DFT results

the reaction SiH4* → SiH3* + H* on Mo(110) precovered with 4.5 N(CH3)2 per nm², 1.12 nm² cell
functional: harmonic transition-state theory on optB88-vdW//rev-vdW-DF2
remark: the same calculation in rev-vdW-DF2 missed its lab check on clean surfaces' barriers; the layer rearranges into a higher form than its reference, and a lower one may exist; an adsorbed state may be short-lived; it may split as it lands
log10 k_fwd (s⁻¹) at 200 °C: 12.1
log10 k_fwd (s⁻¹) at 300 °C: 12.3
log10 k_fwd (s⁻¹) at 400 °C: 12.5

scission of surface-bound Ru(CH2CHCHCH2)(CO)2 into surface-bound Ru(CO)2 and CH2CHCHCH2 on Ru(0001)
functional: harmonic transition-state theory on RPBE//rev-vdW-DF2
remark: the saddle has no imaginary mode on a rigid slab
log10 k_fwd (s⁻¹) at 200 °C: 6.8
log10 k_fwd (s⁻¹) at 300 °C: 7.9
log10 k_fwd (s⁻¹) at 400 °C: 8.6
log10 of the backward rate constant in site⁻¹ s⁻¹ at 300 °C and unit coverages: 9.2

reaction Al(CH3CH(CH2)CH3)2(CH3CH(CH3)O)* → Al(CH3CH(CH2)CH3)(CH3CH(CH3)O)* + CH3CH(CH2)CH3* on Al-terminated γ-TiAl(110)
functional: harmonic transition-state theory on RPBE//rev-vdW-DF2
log10 k_fwd (s⁻¹) at 200 °C: 11.8
log10 k_fwd (s⁻¹) at 300 °C: 12.0
log10 k_fwd (s⁻¹) at 400 °C: 12.1
log10 of the backward rate constant in site⁻¹ s⁻¹ at 300 °C and unit coverages: 6.4
base-10 logarithm of the reactive sticking coefficient at 300 °C: -5.8

the reaction CH3CH2CH2* → CH3CHCH2* + H* on Al/Co-terminated CoAl(110)
functional: harmonic transition-state theory on RPBE//rev-vdW-DF2
log10 k_fwd (s⁻¹) at 200 °C: 9.7
log10 k_fwd (s⁻¹) at 300 °C: 10.1
log10 k_fwd (s⁻¹) at 400 °C: 10.4
log10 of the backward rate constant in site⁻¹ s⁻¹ at 300 °C and unit coverages: 5.2

elementary step HCO* + * → CO* + H* on Ir(111)
functional: harmonic transition-state theory on RPBE//rev-vdW-DF2
log10 k_fwd (s⁻¹) at 200 °C: 10.3
log10 k_fwd (s⁻¹) at 300 °C: 10.9
log10 k_fwd (s⁻¹) at 400 °C: 11.3
log10 of the backward rate constant in site⁻¹ s⁻¹ at 300 °C and unit coverages: -1.8

SiCl3N(CH3)2* dissociation to N(CH3)2* + SiCl3* on Si-terminated TiSi2 (C54) (111)
functional: harmonic transition-state theory on r2SCAN+rVV10//rev-vdW-DF2
remark: the same calculation in rev-vdW-DF2 missed its lab check on barriers; only an estimate, as no saddle converged
log10 k_fwd (s⁻¹) at 200 °C: -2.9
log10 k_fwd (s⁻¹) at 300 °C: -0.3
log10 k_fwd (s⁻¹) at 400 °C: 1.5
log10 of the backward rate constant in site⁻¹ s⁻¹ at 300 °C and unit coverages: -3.9
base-10 logarithm of the reactive sticking coefficient at 300 °C: -12.5

scission of surface-bound Co(CO)(NO) into surface-bound Co(CO) and NO on the Co/Si termination of CoSi2(110)
functional: harmonic transition-state theory on rev-vdW-DF2
remark: this method missed its lab check on barriers
log10 k_fwd (s⁻¹) at 200 °C: 11.5
log10 k_fwd (s⁻¹) at 300 °C: 11.7
log10 k_fwd (s⁻¹) at 400 °C: 11.8
log10 of the backward rate constant in site⁻¹ s⁻¹ at 300 °C and unit coverages: 2.5

H2O(a) → OH(a) + H(a) on Si-terminated t-MoSi2(112) predosed to a coverage of 14.5 O atoms/nm², surface cell area 1.24 nm²
functional: harmonic transition-state theory on rev-vdW-DF2
remark: this method missed its lab check on clean surfaces' barriers; the surface itself rearranges; the layer has a lower arrangement that the search missed; the barrier may be too high, as the path starts above the reactants' lowest state; the layer rearranges into a higher form than its reference, and a lower one may exist; may include a further rebuilding of the surface
log10 k_fwd (s⁻¹) at 200 °C: -1.7
log10 k_fwd (s⁻¹) at 300 °C: 1.0
log10 k_fwd (s⁻¹) at 400 °C: 2.8

AlH(CH3)2 + ScCl3 → AlH(CH3)2Cl + ScCl2 reaction with all species adsorbed on Al/Sc-terminated Al3Sc(111)
functional: harmonic transition-state theory on RPBE//rev-vdW-DF2
remark: the saddle has no imaginary mode on a rigid slab
log10 of the forward rate coefficient in s⁻¹ per surface site at 200 °C, for unit coverages of the reactants: 1.4
log10 of the forward rate coefficient in s⁻¹ per surface site at 300 °C, for unit coverages of the reactants: 3.5
log10 of the forward rate coefficient in s⁻¹ per surface site at 400 °C, for unit coverages of the reactants: 5.0
log10 of the backward rate constant in site⁻¹ s⁻¹ at 300 °C and unit coverages: 9.4

the reaction Co(cyclo[CCHCHCHCH])* → Co* + cyclo[CCHCHCHCH]* on Co(0001)
functional: harmonic transition-state theory on rev-vdW-DF2
remark: this method missed its lab check on barriers; the saddle has no imaginary mode on a rigid slab
log10 k_fwd (s⁻¹) at 200 °C: 4.8
log10 k_fwd (s⁻¹) at 300 °C: 6.1
log10 k_fwd (s⁻¹) at 400 °C: 7.1
log10 of the backward rate constant in site⁻¹ s⁻¹ at 300 °C and unit coverages: 11.1

reaction AlH2(dmap)* → AlH2* + dmap* on Al/Ni-terminated NiAl(110), dmap: 1-dimethylamino-2-propoxide
functional: harmonic transition-state theory on rev-vdW-DF2
remark: this method missed its lab check on barriers; only an estimate, as no saddle converged
log10 k_fwd (s⁻¹) at 200 °C: -3.2
log10 k_fwd (s⁻¹) at 300 °C: -0.4
log10 k_fwd (s⁻¹) at 400 °C: 1.7
log10 of the backward rate constant in site⁻¹ s⁻¹ at 300 °C and unit coverages: 6.0
base-10 logarithm of the reactive sticking coefficient at 300 °C: -0.2

Ta(CH3)2(ads) → Ta(CH2)(CH3)(ads) + H(ads) on Al-terminated Al3Ta(110)
functional: harmonic transition-state theory on rev-vdW-DF2
remark: this method missed its lab check on barriers; the barrier may be too low, as DFT didn't follow the whole path
log10 k_fwd (s⁻¹) at 200 °C: 7.1
log10 k_fwd (s⁻¹) at 300 °C: 8.0
log10 k_fwd (s⁻¹) at 400 °C: 8.6
log10 of the backward rate constant in site⁻¹ s⁻¹ at 300 °C and unit coverages: 10.5

scission of surface-bound CH3C(CH2)NC(CH3)N into surface-bound CH3C(CH2)N and CH3CN on Cu(111)
functional: harmonic transition-state theory on RPBE//rev-vdW-DF2
log10 k_fwd (s⁻¹) at 200 °C: -1.3
log10 k_fwd (s⁻¹) at 300 °C: 1.3
log10 k_fwd (s⁻¹) at 400 °C: 3.2
log10 of the backward rate constant in site⁻¹ s⁻¹ at 300 °C and unit coverages: 4.8

splitting of the HF adsorbate into fluorine and hydrogen adatoms on the silicon-terminated (011) face of IrSi (unit-cell edges b < a < c)
functional: harmonic transition-state theory on optB88-vdW//rev-vdW-DF2
remark: the same calculation in rev-vdW-DF2 missed its lab check on barriers
log10 k_fwd (s⁻¹) at 200 °C: 10.0
log10 k_fwd (s⁻¹) at 300 °C: 10.2
log10 k_fwd (s⁻¹) at 400 °C: 10.4
log10 of the backward rate constant in site⁻¹ s⁻¹ at 300 °C and unit coverages: -3.1
base-10 logarithm of the reactive sticking coefficient at 300 °C: -1.1

reaction Ir(EtCp)(cod)* → Ir(EtCp)* + cod* on Al/Ir-terminated IrAl(110), cod: 1,5-cyclooctadiene
functional: harmonic transition-state theory on optB88-vdW//rev-vdW-DF2
remark: the same calculation in rev-vdW-DF2 missed its lab check on barriers; the path may rise further; only an estimate, as no saddle converged
log10 k_fwd (s⁻¹) at 200 °C: -1.1
log10 k_fwd (s⁻¹) at 300 °C: 1.2
log10 k_fwd (s⁻¹) at 400 °C: 2.8
log10 of the backward rate constant in site⁻¹ s⁻¹ at 300 °C and unit coverages: -12.3
base-10 logarithm of the reactive sticking coefficient at 300 °C: -7.0

*COOH → *CO + *OH on the Al-terminated (110) facet of Al3Ti
functional: harmonic transition-state theory on rev-vdW-DF2
remark: this method missed its lab check on barriers
log10 k_fwd (s⁻¹) at 200 °C: 10.3
log10 k_fwd (s⁻¹) at 300 °C: 10.7
log10 k_fwd (s⁻¹) at 400 °C: 11.0
log10 of the backward rate constant in site⁻¹ s⁻¹ at 300 °C and unit coverages: -1.3